Simulation summary

compound	space group	system	theory	remark	result
Co4Si	I4/m	spins ferromagnetic	PBEsol	-	DOS within ~0.4 eV of E$_F$ 1.316 states/eV per atom; degree of spin polarisation around E$_F$ -31.47 %; maximum local spin moment 1.040 μ_B
ScICl	P1	+0.75% biaxial strain in the (001) plane	LDA	doubtful: the average over energy may be far from the value at the Fermi level itself, and can even change the other way	DOS within ~0.4 eV of E$_F$ 0.721 states/eV per atom
Mn$_2$Cu$_9$Sb	P4/mmm	-	PBEsol+SOC	-	DOS within ~0.4 eV of E$_F$ 0.534 states/eV per atom; maximum local spin moment 3.647 μ_B; largest orbital moment magnitude on any atom 0.012 μ_B
Y$_2$Cu$_4$As$_5$	I4/mmm	-0.8% uniaxial strain along [110]	r2SCAN	-	DOS within ~0.4 eV of E$_F$ 0.300 states/eV per atom; strain energy 0.433 meV atom⁻¹; uniaxial stress (+ tensile, − compressive) -0.973 GPa
FeTi$_2$S$_4$	F-43m	+3% biaxial strain in the (111) plane, other dimensions held	PBEsol	-	DOS within ~0.4 eV of E$_F$ 0.970 states/eV per atom; maximum local spin moment 2.657 μ_B; ⟨σ$_∥$⟩ (tension positive) 6.045 GPa
U$_4$ReOsAl$_6$	P-3m1	-	PBEsol+SOC	-	DOS within ~0.4 eV of E$_F$ 1.747 states/eV per atom; maximum local spin moment 1.604 μ_B; largest orbital moment magnitude on any atom 1.098 μ_B
NbZr$_5$N$_5$	C2/m	-	r2SCAN	-	DOS within ~0.4 eV of E$_F$ 0.417 states/eV per atom
V$_4$AgAuS$_8$	Cm	-	PBEsol	-	DOS within ~0.4 eV of E$_F$ 0.588 states/eV per atom